Calculated properties

With ωB97M(2) with measured sublimation enthalpies, we obtain for the reaction Ru(dmbd)(CO)3(g) + H2(g) → Ru(s) + 3 C2H4(g) + 3 CO(g) (dmbd: 2,3-dimethylbutadiene) (remark: the same calculation in ωB97M-V missed its lab check) a 298 K reaction enthalpy of 3.52 eV.
With HISS, we obtain for hafnium-site strontium in monoclinic HfO2 [P21/c] (net spin moment: 1 μB for charge +1, 0 μB for charge 0, metastable defect configuration for charge 0) an offset ΔQ of the potential energy curve minima for charge states +1 and 0 of 3.15 amu^½ Å and a max. atomic displacement, +1/0 of 0.26 Å.
With r2SCAN+rVV10, we obtain for a single Pt adatom on clean α-Al2O3(0001) (remark: the program warned about an electronic state) an adatom–O bond length (shortest) at the lowest-barrier diffusion transition state of 2.24 Å, a height above the topmost atom of the clean surface at the saddle point of the lowest-barrier hop of 1.88 Å, a q_Bader at the saddle point of the easiest hop of -0.18 e and a size of the adatom's Hirshfeld spin moment at the activated state of the easiest hop of 0.03 μ_B.
Calculations on an O atom (neighbours Zn at 1.90 Å (which has 4 O), Zn at 2.05 Å (4 O), In at 2.14 Å (6 O); 2.98 Å from the defect) at an O vacancy (charge +2; the missing O was bonded to 1 In, 1 Ga and 1 Zn; nearest metals Zn at 2.3 Å, Ga at 2.7 Å, In at 3.0 Å, In at 3.1 Å and Ga at 3.4 Å) in amorphous InGaZnO_x (In/Ga/Zn molar ratio 2/1/2) with LAK on r2SCAN geometries (remark: such values missed their lab check; a learned potential made the glass) yield a C_Q (e²qQ/h) of ¹⁷O of -2.79 MHz and a ηQ of 0.76.
Calculations on Cu on Si's site in α-quartz SiO2 [P3221] with r2SCAN with HSE06 band edges (remark: the carriers may be the host's own; a charge may not be stable; this method missed its lab check) yield a highest stable charge state of 1 e.
With optB88-vdW//rev-vdW-DF2, we obtain for the elementary step CH3C(CH2)NH2* → CH3C(CH2)NH* + H* at the Ni/Si-terminated (111) surface of NiSi (remark: not checked against measurements) a ΔE_rxn (species adsorbed separately) of -0.40 eV.
With DD-PBE0 on HSE06 geometries, we obtain for a silicon-on-nitrogen antisite defect next to an interstitial hydrogen atom in beta-N4Si3 (charge +1, spin 1/2, on the N site with 3 Si at a mean 1.74 Å, about Cs symmetry, nucleus: Si with 4 N at 1.70 to 1.83 Å, 4.62 Å from the atom with the most spin) (remark: this charge is never the stable one; the isotropic part lacks core polarization) an isotropic hyperfine constant a(²⁹Si) of -20.8 MHz and an axial spin-dipolar term b of the ²⁹Si A-tensor (A∥ = a_iso + 2b) of -1.68 MHz.
With r2SCAN on r2SCAN+rVV10 geometries, we obtain for intact adsorbed COS on bare CoSi2(111) slab whose topmost trilayer is Si–Co–Si (surface concentration Γ = 0.91 nm⁻²) (remark: at best metastable, as a reacted form is lower) a work function (WF) of the surface with the adsorbed species of 5.20 eV.
Calculations on gaseous AlH2(tBu)⁻ (doublet, anion of: (tert-butyl)dihydridoaluminium) with ωB97X-D3(BJ) yield a zero-point energy of 3.599 eV.
Calculations on the Σ75 (7-51)[11-2] symmetric tilt grain boundary in fcc Ir with r2SCAN + Landauer transport (remark: this method missed its lab check) yield a Sharvin-corrected specific resistance of 0.475 fΩ m², a R̄ of 49.1 % and an areal Landauer conductance of 1.033 ×10¹⁵ S/m².
Calculations on gaseous GeCl3I (name: trichloroiodogermane) with binary-encounter-Bethe (BEB) theory on Hartree-Fock orbitals with an ωB97M-V threshold (remark: not checked against measurements) yield a total ionisation cross section σ_ion for 12 eV electrons of 0.663 Å², a total ionisation cross section σ_ion for 15 eV electrons of 2.62 Å², a total ionisation cross section σ_ion for 20 eV electrons of 6.86 Å², a total ionisation cross section σ_ion for 30 eV electrons of 12.2 Å², a total ionisation cross section σ_ion for 50 eV electrons of 16.1 Å² and a total ionisation cross section σ_ion for 70 eV electrons of 16.5 Å².
Calculations on the aqueous GeCl3-OGeH3 + HF2⁻ reaction (Ge–O cleavage, GeO2 cluster model) (3 additional explicit H₂O, etchant at 1 mol L⁻¹, associative reaction path) with r2SCAN-D4/SMD//B3LYP-D4 (remark: this method missed its lab check; no saddle was found, so a constrained structure stands in for it) yield a Gibbs free energy of the first transition state (Ge-F bond formation) relative to the separated reactants at 25 °C of 40.5 kJ mol⁻¹.
With rev-vdW-DF2, we obtain for the reaction Mo((CH3)3CN)2(N(CH3)2)2* → Mo((CH3)3CN)(N(CH3)2)2* + (CH3)3CN* on Mo(110) precovered with 9.1 O per nm² (simulation cell of 1.75 nm² in the surface plane) (remark: this method missed its lab check on clean surfaces' barriers; the clean surface's cell may differ in width) a difference in gas-referenced transition-state energy between the covered and clean surfaces (covered − clean) of 1.64 eV.
With r2SCAN+rVV10, we obtain for SiCl4 adsorbed on a bare anatase TiO2(101) slab (adsorbed as the whole molecule, 0.86 per square nanometre) (remark: at best metastable, as a reacted form is lower in r2SCAN+rVV10) a net Bader charge of the adsorbate of 0.04 e and a VL shift upon adsorption of -0.39 eV.
Calculations on indium-site germanium next to oxygen-site nitrogen in bixbyite In2O3 (charge +1, spin 1/2, on the In site with 6 O at a mean 2.18 Å, about C1 symmetry, nucleus: In with 5 O at 2.14 to 2.22 Å and 1 N at 2.21 Å, 2.21 Å from the atom with the most spin) with PBEsol on HSE06 geometries (remark: this charge is never the stable one; the isotropic part lacks core polarization) yield a ¹¹⁵In isotropic hyperfine constant of -161 MHz and a ¹¹⁵In dipolar hyperfine coupling T (A∥ = A_iso + 2T) of -0.65 MHz.
With LC-ωPBE-D3(BJ)/SMD//B3LYP-D4, we obtain for the GeH2(GeH3)-GeH3 + H3PO4 reaction in water (Ge-Ge cleavage, Ge cluster model) (3 additional explicit water molecules, 1 M etchant, direct pathway without adduct formation) (remark: this method missed its lab check) a Gibbs free energy of association of the separated reactants into the reactant complex at 25 °C of 28.3 kJ mol⁻¹, a free energy of the first transition state (Ge–O bond formation, Ge–Ge bond breaking and hydrogen transfer) with respect to the isolated reactants at 25 °C of 180.6 kJ mol⁻¹, a free energy at 25 °C of the bond-cleaved intermediate with a new group on the centre, relative to the isolated reactants of 172.7 kJ mol⁻¹ and a product-complex free energy at 25 °C, referenced to the free reactants of 28.9 kJ mol⁻¹.
With PBE0-D3(BJ)/SMD//B3LYP-D4 with 12 explicit outer waters, we obtain for the reaction [WO2(OH)2(H2O)2] + C2H5NO2 ⇌ [WO2(C2H4NO2)(OH)(H2O)] + 2 H2O in aqueous solution (ligand, in any protonation state: acetohydroxamate) (remark: not checked against measurements, and ωB97M-V/SMD's mean absolute error on binding constants is 1.8 log units) a base-10 logarithm of the equilibrium constant at 25 °C of 7.2.
With PBE0-D3(BJ)//ωB97X-D3(BJ), we obtain for the gas-phase dissociative ionization e⁻ + AlCl2(Me-amd) → AlCl2⁺ + Me-amd + 2 e⁻ (Me-amd: N,N'-dimethylacetamidinato) (remark: not checked against measurements) a thermodynamic energy threshold E_thr at 0 K of 13.09 eV.
With r2SCAN+rVV10, we obtain for an m-Hf0.5Zr0.5O2 (001) slab in vacuum (P21/c, 6 cation layers) (Hf and Zr occupying alternate planes, +1.5% equibiaxial strain, adsorbate-free) (remark: not checked against measurements; the k-mesh can miss a band edge) a depth of the valence band maximum below the higher of the two surface vacuum levels of 7.19 eV, an ionization potential (IP) at the face with the lower vacuum level of 7.11 eV, an electron affinity χ on the side with the higher vacuum level of 3.30 eV, an electron affinity Eea of the termination with the lower vacuum energy of 3.22 eV and a calculated energy band gap (counting any surface states) of 3.89 eV.
With LAK on r2SCAN geometries, we obtain for an O atom (bonded to 3 In and 1 Zn at 2.11 to 2.42 Å) in amorphous InGaZnO_x (In/Ga/Zn molar ratio 4/1/1) (defect-free quenched configuration #4) (remark: such values missed their lab check; a learned potential made the glass) a C_Q (e²qQ/h) of ¹⁷O of 4.10 MHz.
With harmonic transition-state theory on rev-vdW-DF2, we obtain for the reaction RhCp(CO)2* → Rh(cyclo[CCHCHCHCH])(CO)2* + H* on Al/Rh-terminated RhAl(110) (remark: this method missed its lab check on barriers) a log10 of the rate constant of the forward reaction in s⁻¹ at 200 °C of 6.2, a log10 of the rate constant of the forward reaction in s⁻¹ at 300 °C of 7.3, a log10 of the rate constant of the forward reaction in s⁻¹ at 400 °C of 8.2, a 300 °C reverse rate constant per site at unit coverages, log10(k/s⁻¹) of 4.9 and a log10 of the reactive sticking coefficient at 300 °C of 0.0.
Calculations on B in place of one Si atom 1.4 Å below the Si-terminated MnP-type RhSi(011) surface (axes b < a < c) with RPBE on rescaled rev-vdW-DF2 geometries (remark: the same calculation in rev-vdW-DF2 missed its lab check on pure metals) yield an E_form(B_Si) with respect to BH3(g) − 3/2 H2(g) and solid Si of 0.92 eV and a segregation energy relative to the equivalent site 4.2 Å below the surface (negative if this site is favored) of -0.14 eV.
With DFT-r2SCAN, we obtain for an H atom (of a hydroxyl; nearest O at 0.980 and 1.90 Å; its O has Ga at 1.89 Å (which has 4 O), Zn at 2.14 Å (4 O), Zn at 2.43 Å (4 O)) at interstitial H (charge -1; as a hydroxyl; nearest metals Ga at 2.3 Å, Ga at 2.4 Å, Ga at 2.7 Å, Zn at 2.7 Å and Zn at 2.7 Å) in amorphous InGaZnO4 (remark: such values missed their lab check, which had only other elements; a learned potential made the glass; the structure isn't a minimum in HSE06; it may ionize in a larger cell; metals trap two of the electrons, and in HSE06 such forms are almost never as stable as charge +1; includes a lasting rearrangement of the glass) a ²H quadrupole coupling constant C_Q of 0.251 MHz and a ηQ of 0.08.
Calculations on the gas-phase conversion of RuCl4 to Ru(SiH3)Cl3 via silylation by SiH4 with release of HCl with CCSD(T)//ωB97X-D3(BJ) (remark: not checked against measurements; a ground state's spin is unsure; a species has a lower, rearranged form) yield a ΔH of reaction at 298 K of -53.8 kJ mol⁻¹.